| formula | symmetry | case | theory | remark | result |
|---|---|---|---|---|---|
| alpha-SnO | P4/nmm | Na on Sn's site next to a vacancy of O, charge +1, atom: Sn with 3 O at 2.13 to 2.14 Å, 2.4 Å from the defect | PBEsol ΔSCF on r2SCAN geometries | such values missed their lab check, which had only other elements | Sn 3d core-level binding energy shift from the defect-free crystal 0.18 eV |
| monoclinic HfO2 | P21/c | C on O's site next to Sn on Hf's site, charge +2, on the O site with 3 Hf at 2.04 to 2.14 Å, atom: Sn with 2 O at 2.02 to 2.13 Å and 1 C at 2.09 Å, part of the defect | PBEsol ΔSCF on r2SCAN geometries | such values missed their lab check, which had only other elements | Sn 3d core-level binding energy shift relative to substitutional Sn on the Hf site in charge state 0 -0.41 eV |
| GaN (gallium nitride) | - | In_Ga–Sn_Ga center, charge +1, atom: Sn with 4 N at 2.04 to 2.05 Å, part of the defect | PBEsol ΔSCF on r2SCAN geometries | such values missed their lab check, which had only other elements | Sn 3d core-level binding energy shift relative to substitutional Sn on the Ga site in charge state +1 -0.04 eV |